Calculated properties

r²SCAN+rVV10 gives I1 Li2 Se42 Ti21 Zn1 (R3) a mass density of 4.37 g/cm^3, an energy above the convex hull of competing phases of 34 meV per atom, an E_coh of 4.60 eV atom⁻¹ and a density of states at the Fermi energy of 0.35 per eV per atom.

Experimentally, Si (Fd-3m) has a Young's modulus of 170 GPa (single crystal, LSI chip). Experimentally, Si (diamond cubic, Fd-3m) has a shear modulus of 63.7 GPa (300 K, square root of c44(c11-c12)/2 from single-crystal constants). r2SCAN meta-GGA gives silicon (P3̄1m) a modulus of rigidity of 50 GPa and an E-modulus of 125 GPa.

r²SCAN+rVV10 gives rutile-type zirconia (P4₂/mnm) an average electron effective mass of 0.97 m0.

DFT (PBEsol) gives Ta2ReC2 (I4/mmm) a modulus of rigidity of 200 GPa and an E-modulus of 499 GPa.

r2SCAN meta-GGA predicts that As1 Hf4 Ir1 Os1 Pd2 Sn2 Te1 (R3m) has a formation enthalpy of -0.74 eV atom⁻¹.

r²SCAN+U predicts that O15 V5 Zn3 (P1̄) has a formation enthalpy of -2.17 eV atom⁻¹.

r2SCAN meta-GGA predicts that C2 Ge2 Ta3 (R3̄m) has a mass density of 12.29 g/cm^3, an E_coh of 7.10 eV atom⁻¹ and a density of states at the Fermi energy of 0.278 per eV per atom.

r²SCAN+rVV10 predicts that a Hf2 N6 Pb2 Sc5(0001) slab (P6₃/mmc) has a surface energy σ of 0.25 J/m².

r2SCAN meta-GGA predicts that a B2 cobalt aluminide(110) slab (Pm3̄m) has a WF of 4.99 eV.

r2SCAN meta-GGA predicts that a Hf2 N2 Se1(0001) slab (P3̄m1) has a surface energy σ of 0.95 J/m².

r²SCAN+rVV10 gives NbPt3 (I4/mmm) a mass density of 18.18 g/cm^3, an energy above the convex hull of competing phases of 14 meV per atom, an E_coh of 7.00 eV atom⁻¹ and a density of states at the Fermi energy of 0.48 per eV per atom.

r2SCAN meta-GGA predicts that Ba29 Mo1 O32 (Cmmm) has a mass density of 5.75 g/cm^3, an energy above the convex hull of competing phases of 75 meV per atom and an E_coh of 5.20 eV atom⁻¹.

LDA against the same mixture relaxed again predicts that Bi3 Pt1 Sr5 (P6₃/mcm) (compare: mixture) has a LDA decomposition energy (compound minus competing-phase mixture) of 46 meV per atom.

r²SCAN+rVV10 predicts that Bi1 Cl1 O2 Sr1 (I4mm) has a mass density of 6.20 g/cm^3 and an E_coh of 4.56 eV atom⁻¹.

r2SCAN meta-GGA gives As2 Ba1 Sc8 Se8 (P2/m) a magnetic moment per atom of 0.00 Bohr magnetons per atom.

r2SCAN meta-GGA predicts that a Gd2 O5 Zr1(110) slab (Cmcm) (remark: about 0.5 eV less on a face of like energy) has a χ (semilocal DFT) of 1.55 eV and an ionization potential (semilocal DFT) of 5.84 eV.